r2SCAN meta-GGA run on Bi1 Cu1 S3 Sr1 [P2₁/m, no. 11] finished: principal EFG component Vzz at the Sr site = 1.69 ×10²¹ V/m², EFG asymmetry parameter η at the Sr site = 0.50, unsigned quadrupole coupling constant (QCC) of Sr = 12.4 MHz, highest nuclear quadrupole resonance frequency of strontium = 2.03 MHz, principal EFG component Vzz at the Bi site = -11.6 ×10²¹ V/m², EFG asymmetry parameter η at the Bi site = 0.24
r2SCAN meta-GGA run on TiCoNiRh [Pmmm] finished: principal EFG component Vzz at the Ti site = 0.64 ×10²¹ V/m², EFG asymmetry parameter η at the Ti site = 0.58, unsigned quadrupole coupling constant (QCC) of Ti = 3.83 MHz, highest nuclear quadrupole resonance frequency of titanium = 0.791 MHz, principal EFG component Vzz at the Co site = 2.37 ×10²¹ V/m², EFG asymmetry parameter η at the Co site = 0.21
r2SCAN meta-GGA run on Ni2 Si1 Ti1 [P6₃/mmc, no. 194] finished: principal EFG component Vzz at the Ni site = -0.42 ×10²¹ V/m², EFG asymmetry parameter η at the Ni site = 0.00, unsigned quadrupole coupling constant (QCC) of Ni = 1.66 MHz, highest nuclear quadrupole resonance frequency of nickel = 0.830 MHz, principal EFG component Vzz at the Ti site = -3.25 ×10²¹ V/m², EFG asymmetry parameter η at the Ti site = 0.00
r2SCAN+rVV10 run on MnNb3Te6 [P6322] finished: principal EFG component Vzz at the Mn site = -2.17 ×10²¹ V/m², EFG asymmetry parameter η at the Mn site = 0.03, unsigned quadrupole coupling constant (QCC) of Mn = 17.3 MHz, highest nuclear quadrupole resonance frequency of manganese = 5.20 MHz, principal EFG component Vzz at the Te site = -8.73 ×10²¹ V/m², EFG asymmetry parameter η at the Te site = 0.85